Computed values

[r2SCAN+SOC] sillimanite (Al2SiO5), n-type conduction: (PF/τ)_max (300 K) = 2.7 ×10¹⁰ W/(m K² s), (PF/τ)_max (600 K) = 7.6 ×10¹⁰ W/(m K² s), (PF/τ)_max (900 K) = 14 ×10¹⁰ W/(m K² s)